Computed values

Task: estimate the PBEsol result for Ti<sub>2</sub>MoAlN<sub>2</sub> (Imm2, no. 44) (under 8 GPa) (remark: without LO-TO splitting).
Answer: ω<sub>max</sub>(Γ) 704 cm^-1

Q: What does HSE06 give for PdSe<sub>2</sub>F (C222<sub>1</sub>, no. 20) (remark: without LO-TO splitting)?
A: The ω<sub>max</sub>(Γ) is 304 cm^-1.